DFT results

low-density a-SiO2, one Ne atom, at one supercell's bottleneck, with a closest Ne–O contact of 2.95 Å and its centre 2.93 Å from the nearest atom of the empty host | r²SCAN+rVV10 (remark: the glass is a bond-switching model; a lower path may be missing; the top is approximate, as no saddle converged) | diffusion jump length λ 3.0 Å | largest net atomic displacement in the glass network on barrier crossing 0.0 Å | ΔE‡ for that one hop from the shallower to the deeper site (coarser settings) 0.01 eV | hopping barrier for that one jump from its deeper minimum, using coarser settings 0.03 eV
hcp Ru(0001) / 45.6 O atoms nm⁻² / hcp Ru(0001), bottom-up layer sequence, 0° between close-packed rows | LDA + Landauer transport (remark: the same calculation in r2SCAN missed its lab check on sharp joins of pure metals; an idealized interface; its magnetic state is unsure; a lower structure may exist) | RA_↑ 6.01 fΩ m² | spin-down RA product 6.01 fΩ m²
electron-attachment-induced dissociation of gaseous CuI into Cu⁻ and a neutral iodine atom | ωB97M-V//ωB97X-D3(BJ) (remark: not checked against measurements; includes a large, rough spin-orbit shift) | thermochemical onset at 0 K 1.69 eV
B2 Ca1 Ir2 (space group #70), r2SCAN-relaxed structure, a < b < c | PBEsol + Boltzmann transport with a constant mean free path (remark: the same calculation in r2SCAN missed its lab check; the mean Hall coefficient's sign depends on the scattering that is assumed; so anisotropic that a polycrystal's value can lie far from the mean) | normal Hall coefficient at 295 K (low field along a, negative for n-type conduction) 17.9 ×10⁻¹⁰ m³/C | 295 K ordinary Hall coeff. (low field, B along b, − for electrons, + for holes) 7.45 ×10⁻¹⁰ m³/C | weak-field ordinary Hall constant at 295 K for a c-axis field (positive if hole-like) -9.65 ×10⁻¹⁰ m³/C | direction-averaged ordinary low-field Hall coefficient RH at 295 K (negative for electrons) 5.24 ×10⁻¹⁰ m³/C
amorphous ternary oxide containing gallium and zinc in a mole ratio of 5 to 1, Ga atom (bonded to 4 O; 3.87 Å from the defect) at an O vacancy holding one H (charge +1; as H on metal; the missing O was bonded to 3 Ga; nearest metals Ga at 1.7 Å, Ga at 1.8 Å, Ga at 2.2 Å, Ga at 3.5 Å and Ga at 3.5 Å) | LAK on r²SCAN geometries (remark: such values missed their lab check; a learned potential made the glass) | ⁷¹Ga C_Q 23.7 MHz
a-InGaZnO (In:Ga:Zn = 1:1:2), O atom (bonded to 2 In and 1 Zn; to 2 In and 2 Zn without the defect; 2.41 Å from the defect) at an O vacancy holding two H (charge 0; as two H on metals; the missing O was bonded to 1 In and 3 Zn; nearest metals Zn at 1.8 Å, In at 2.1 Å, Zn at 2.1 Å, Zn at 2.6 Å and Zn at 3.5 Å) | r2SCAN meta-GGA (remark: not checked against measurements; a learned potential made the glass; with the core hole its sign may differ) | initial-state ΔBE(O 1s) vs. the O mean in the defect-free film -0.12 eV | defect-induced initial-state shift in the O 1s binding energy of the same atom 0.06 eV
Sn on Ga's site with added F near the interface of amorphous SiO2 on amorphous InGaZnO4 (model 2), 3.9 Å into the amorphous InGaZnO4 from interface 1 | r2SCAN meta-GGA (remark: one site in one model; not checked against measurements) | passivation reaction energy referenced to F2 molecules, with the Fermi level at mid-gap of amorphous InGaZnO4 (negative = exothermic) -1.84 eV | defect passivation energy using HF precursor, 1/2 H2 released, mid-gap Fermi level of amorphous InGaZnO4 (negative = energy released) 0.98 eV
P21/c HfO2 with 6.25% of the cations replaced by Ti, lattice-matched to the polar phase's (001) plane under +3% biaxial strain, own minimum-energy orientation, cation disorder from a single Hf30Ti2O64 SQS | r²SCAN+rVV10 | Z*(Ti), mean 5.05 e | Z*(Hf), mean 5.15 e | Z*(O), mean -2.57 e
polar orthorhombic (Pca21) HfO2 with Sc on 6.25% of the cation sites and compensating vacancies on 1.56% of the O sites, (111) film at -2% biaxial strain, one quasi-random Hf30Sc2O63 cell, single domain, axis 1 the long one and 3 along the polarization as counted from fluorite | GGA-PBEsol (remark: not checked against measurements) | effective d33 of a film clamped by its substrate, along the film normal -2.28 pm/V
CH3C* → CH2C* + H* on Co(0001) | RPBE//rev-vdW-DF2 (remark: not checked against measurements) | reaction energy with each species adsorbed separately 0.34 eV
the gas-phase dissociative ionization e⁻ + BHMe → BH + CH3⁺ + 2 e⁻ | B2GP-PLYP-D3(BJ)//ωB97X-D3(BJ) (remark: not checked against measurements) | thermochemical onset at 0 K 13.42 eV
the aqueous cleavage of the Y-O bond of YF2(H2O)-OY(OH)2(H2O) (a cluster model of Y2O3) by F⁻, 3 further explicit waters, etchant at 1 mol/L, a path on which the metal first binds the new group | ωB97M-V/SMD//B3LYP-D4 (remark: this method missed its lab check; includes the metal's uptake of water; the metal may hold too few waters; forms with a further bridge, which can be much lower, were left out) | free energy of the pre-reaction complex with respect to the isolated reactants at 25 °C -67.4 kJ/mol | Gibbs free energy of the first transition state (Y-F bond formation) relative to the separated reactants at 25 °C -44.8 kJ/mol | free energy of intermediate 1 (bond not yet cleaved, new ligand other than water bound to the metal) at 25 °C with respect to the separated reactants -84.5 kJ/mol | free energy of the second transition state (2 hydrogen transfers) with respect to the isolated reactants at 25 °C -39.1 kJ/mol | Gibbs free energy change at 25 °C from the separated reactants to the second intermediate, with the bond intact and a new non-water ligand on the metal center -46.5 kJ/mol | ΔG(TS3, Y–O cleavage) vs. separated reactants at 25 °C -38.2 kJ/mol
In3 Ir1 (space group #62), r²SCAN meta-GGA geometry, axes labelled b, a, c from longest to shortest | GGA-PBEsol | Sharvin conductance per unit area through the (111) plane 0.359 ×10¹⁵ S/m²
Cu (space group #225), Ti-C pair (Ti on Cu's site and interstitial C), 108-atom host supercell | r2SCAN meta-GGA (remark: not checked against measurements) | E_bind for the most energetically favourable geometry found (positive if bound) 0.839 eV
shorted capacitor with tetragonal (P42/nmc) HfO2(100) meeting the terminal Ti plane of TiN(111) at both interfaces, 8 cation planes thick, clamped to the polar phase's lattice, pseudocubic indices, fourfold axis in the plane along the polar phase's long axis, rock-salt TiN strained to fit the film, abrupt single-domain model, at the wider of its two interfaces | r²SCAN+rVV10 (remark: not checked against measurements) | interfacial separation (outermost film cations to first electrode plane) 2.64 Å | buckling of the interfacial electrode plane 0.25 Å | electrode Bader charge (half nearest the interface) 6.05 e/nm² | mean Bader charge q_Bader of the film's outermost O -1.41 e | maximum vertical offset Δz of the film's O from its outermost cations (positive toward the electrode) 1.50 Å
Si3 W5 (space group #140), point defect C_Si, Si 4a site | PBEsol + defect scattering theory (remark: not checked against measurements; may not be converged with the cell's size; spin-orbit coupling would change it) | isotropic average of the dilute-limit defect resistivity per at.% 33.5 μΩ cm per at.%
antipolar Pbca polymorph of Hf0.5Zr0.5O2 containing 6.25% lanthanum in its cation sublattice and 3.12% fluorine in its anion sublattice, stress-free, Hf15Zr15La2O62F2 SQS supercell, one configuration | DFT-LDA (remark: not checked against measurements) | energy difference from the polar Pca2_1 phase, E − E(Pca2_1) -9.9 meV per formula unit
polar orthorhombic Pca2₁ Hf0.5Zr0.5O2 with Y on an Hf site paired with a vacant O site at the 180° domain wall on (100), opposite tetragonal pattern in the two domains, no polar-layer offset, cation species alternating plane by plane along [001], defect complex of charge +1 at fractional coordinates (0, 0, 0) and (0.25, -0.25, 0.25) of the nonpolar parent phase, 3-fold oxygen site, one complex per 51 Å² of wall | HSE06 on r²SCAN+rVV10 geometries (remark: not checked against measurements; the wall slides freely from some places; uncorrected for its images' field, which can attract the wall) | defect–wall interaction energy, with attraction counted as positive 1.388 eV
the gas-phase dissociative ionization e⁻ + RuCl(CO)4 → RuCl(CO)3⁺ + CO + 2 e⁻ | PBE0-D3(BJ)//ωB97X-D3(BJ) (remark: not checked against measurements) | thermochemical onset at 0 K 9.17 eV
thermal ALD of NiSi on Ni/Si-terminated NiSi(111) from Ni(dmap)2, then SiH3CH3, doses: 10 Pa for 2 s then 100 Pa for 10 s, with 5 s purges, dmap: 1-dimethylamino-2-propoxide | a mean-field microkinetic model on optB88-vdW//rev-vdW-DF2 (worse than guessing on published processes) (remark: this model missed its lab check; the precursor already loosens a ligand as it lands; the model has no sink for the precursor's carbon, so any that stays limits growth; saturation is unsure, as dense layers rebuild the surface; no growth of NiSi, with solid SiO2 favoured; that may be false, as this functional puts deposition too far uphill) | net Ni growth per cycle at 100 °C 0.00 atoms/nm² | net Si growth per cycle at 100 °C 0.00 atoms/nm²
monoclinic ZrO2 (space group #14), (Ti_Zr + C_O) complex, charge +2, at a 3-fold site of O, C1 symmetry, local vibrational mode: the only one | r2SCAN meta-GGA (remark: its lab check passed, but had no case like this) | harmonic isotope shift ν(¹³C) − ν(¹²C) for substitution of the defect C atom -23.0 cm^-1
the aqueous cleavage of the Si-O bond of Si(OSiH3)(OH)2-OSiH3 (a cluster model of SiO2) by OH⁻ with N(CH3)4⁺, 3 further explicit waters, etchant at 1 mol/L, its parts already together, associative path | ωB97M-V/C-PCM//B3LYP-D4 (remark: this method missed its lab check; the change with temperature is unreliable) | decadic logarithm of the Eyring–Polanyi rate per bond in s⁻¹ at 80 °C with the pre-formed etchant complex at 1 mol dm⁻³ 4.2
a-InGaZnO4, O atom (of a hydroxyl; neighbours Zn at 2.08 Å (which has 4 O), In at 2.22 Å (6 O), Zn at 2.26 Å (5 O); H at 0.969 Å; 0.97 Å from the defect) at interstitial H (charge -1; as a hydroxyl; nearest metals Zn at 2.4 Å, Zn at 2.5 Å, In at 2.6 Å, Zn at 3.0 Å and Ga at 3.4 Å) | r²SCAN ΔSCF (remark: a learned potential made the glass; metals trap two of the electrons, and in HSE06 such forms are almost never as stable as charge +1; without the cell's charged background, about 0.2 eV higher per unit of positive charge) | core-electron binding energy shift ΔCEBE of O 1s from the O mean in the defect-free film 1.16 eV
cyclopentadiene adsorbed on Al/Co-terminated CoAl(110) | detailed balance with unit sticking on rev-vdW-DF2 (remark: this method missed its lab check on binding energies) | log10 of the desorption rate constant in s⁻¹ at 200 °C -2.5 | log10 of the desorption rate constant in s⁻¹ at 300 °C 1.1 | log10 of the desorption rate constant in s⁻¹ at 400 °C 3.6
amorphous ternary oxide containing gallium and zinc in a mole ratio of 1 to 2, Zn atom (bonded to 4 O at 1.96 to 2.12 Å), quenched, defect-free, sample ID 1 | r2SCAN meta-GGA (remark: such values missed their lab check; a learned potential made the glass) | QCC C_Q for Zn-67 5.0 MHz | quadrupole asymmetry parameter η 0.39
the gas-phase protolysis Zn(CH3)2 + HI → Zn(CH3)I + CH4 | ωB97X-D3(BJ) | length of the reacting Zn–C bond in the first reactant 1.94 Å | Mayer bond index for the Zn-C bond that reacts in the first reactant 1.01 | Hirshfeld stockholder charge of the first reactant's zinc atom 0.48 e | length of the reacting H–I bond in the second reactant 1.61 Å | Mayer bond index for the H-I bond that reacts in the second reactant 0.99
the Al vacancy on fcc Al(331), ideal cut | PBEsol + transition-state theory with r²SCAN vibrations (remark: the same calculation in r2SCAN missed its lab check on pure metals' adatoms) | log10 of the in-plane defect diffusivity perpendicular to [-110] in cm²/s at 300 °C -12.1 | log10[δs Ds (cm³/s)] across [-110] at T = 100 °C -28.5 | log10[δs Ds (cm³/s)] across [-110] at T = 300 °C -21.4 | log10[δs Ds (cm³/s)] across [-110] at T = 400 °C -19.5
the reaction PF2* → PF* + F* on Co/Si-terminated CoSi(100) | harmonic transition-state theory on r²SCAN+rVV10//rev-vdW-DF2 (remark: the same calculation in rev-vdW-DF2 missed its lab check on barriers; the slab's lower magnetic state isn't used) | 200 °C forward rate constant, log10(k/s⁻¹) 7.2 | 300 °C forward rate constant, log10(k/s⁻¹) 8.3 | 400 °C forward rate constant, log10(k/s⁻¹) 9.0 | log10 of the reverse rate coefficient in s⁻¹ per surface site at 300 °C, for unit coverages of the reacting species 5.0
amorphous In-Ga-Zn oxide (In:Ga:Zn = 1:2:1), In atom (neighbours O at 2.03, 2.13, 2.15, 2.17 and 2.24 Å; nearest metal Ga at 3.17 Å; 4.13 Å from the defect) at an O vacancy (charge +1; the missing O was bonded to 1 In, 2 Ga and 1 Zn; nearest metals Ga at 1.9 Å, Zn at 2.0 Å, In at 2.3 Å, Ga at 2.5 Å and Ga at 3.1 Å) | HSE06 on r²SCAN geometries (remark: a learned potential made the glass; this form is never the stable one in HSE06) | s-projected atomic spin population (PAW sphere) 0.004 electrons | p-electron spin moment of the atom within its PAW sphere 0.001 electrons | d-projected spin population within the atomic PAW sphere 0.001 electrons
equilibrium C7H4NO4⁻(aq) ⇌ C7H3NO4²⁻(aq) + H⁺(aq), ligand, in any protonation state: dipicolinate | PBE0-D3(BJ)/SMD//B3LYP-D4 with no outer waters and a literature proton hydration energy (remark: the same calculation in ωB97M-V/SMD missed its lab check; the method's mean absolute error on like measurements is 3.8 log units) | −log Ka at 25 °C 12.0
zincblende SiC, (V_Si + V_C) complex, 3C polytype, charge 0, spin 1, about C3v symmetry, nucleus: Si with 4 C at 1.88 to 1.89 Å, 4.65 Å from the atom with the most spin, mean of 3 alike | r²SCAN on HSE06 geometries | ∫(ρ↑ − ρ↓) dV over the atom's Voronoi cell 0.004 electrons
Ti-alloyed polar Pca2₁ ZrO2 with Ti on 6.25% of cation sites, (001) film, 0% biaxial strain, one Zr30Ti2O64 SQS | GGA-PBEsol (remark: not checked against measurements) | mean static dielectric constant at fixed strain 29.2 | out-of-plane static dielectric constant at fixed strain 31.0 | direction-averaged optical permittivity 5.64 | static dielectric constant along the long a axis at fixed strain 24.4 | static dielectric tensor component ε22 at constant strain 32.3 | clamped static relative permittivity along the polar axis c 31.0